Formula & Case & Functional & Remark & Result \\
\hline
adsorbate-free Ru (0001) facet & C atom (in C8H20N2Si; bonded to 3 H and C; C-C 1.53 Å; one of 3 alike) of reacted SiH2(NHtBu)2 (split into C8H21N2Si (on Ru) and H (on Ru)), coverage 0.63 per nm² & r2SCAN on r2SCAN+rVV10 geometries & other products may be lower; a charge-transfer final state, so the main line may lie higher & Bader charge of C with the core hole (hole charge included) -1.12 e; extra electrons in the adsorbate's Bader volumes with the core hole relative to the ground state (overestimate of charge transfer) 0.45 \\
the reaction TiBr2* + H* → TiBr* + HBr* on Al-terminated Al3Ti(110) & - & RPBE//rev-vdW-DF2 & - & barrier height from the separately adsorbed reactants 1.78 eV \\